DFT results

With PBEsol, we obtain for Mg substituting for In (12-fold site) in NiIn4 (R-3m) (1 in 28) a density of states within about 0.4 eV of the Fermi level of 0.449 states/eV per atom.